sphalerite ZnTe, uniaxially strained by +1.2% along [001] by PBEsol+D3(BJ) -> calculated band gap 1.55 eV; vs observed: unstrained ZnTe (cubic, F-43m): band gap = 2.28 eV (300 K, direct)
trigonal As2Se3 in P-3m1, #164 by optB88-vdW -> calculated band gap 0.44 eV; vs observed: As2Se3 (amorphous): optical gap = 1.76 eV (300 K, liquid quenched)
ZrRuCoGa in F-43m by HSE06 hybrid DFT (remark: doubtful) -> calculated band gap 0.34 eV
rhombohedral SnGeSTe in R3m, #160 by GW (G₀W₀@HSE06) (remark: doubtful: the gap is so narrow that the bands may be crossed or inverted) -> calculated band gap 0.14 eV
TiP in Fm-3m, on the lattice of AlP by HISS -> calculated band gap 0.00 eV
tetragonal ZnPdLa2As2O2 in P-4m2, #115, +0.8% equibiaxial strain in (110) by r2SCAN meta-GGA -> calculated band gap 0.00 eV
tetragonal Ga4TiHf3Sb4 in I4mm, #107 by r2SCAN meta-GGA -> calculated band gap 0.00 eV
tetragonal Ta2PbO6 in P4/mmm, #123, uniaxially strained by +1.5% along [001] by r²SCAN+rVV10 -> calculated band gap 2.46 eV
hexagonal KGeSb in P63mc, #186 by HSE06 hybrid DFT -> calculated band gap 0.75 eV
monoclinic SnMoS3Se in C2/m, #12 by HSE06 hybrid DFT -> calculated band gap 0.00 eV
tetragonal ZnCd2SeTe2 in I-4m2, #119, +3.6% shear deformation between [001] and [100] by HSE06 hybrid DFT -> calculated band gap 1.43 eV
Ca2Rh3In in R-3m by MS-B86bl -> calculated band gap 0.00 eV